First-principles data

orthorhombic Al₂Pt₃Co₃ (Fmmm), ISPIN = 1; DFT (PBE) (remark: doubtful: it includes the strain energy of another functional's geometry); E − E(FM start) 105.0 meV per Co atom
orthorhombic TiLi₈GeO₈ (Amm2), fixed Li₈SiGeO₈ cell; DFT (PBE); m_e* 1.14 m_0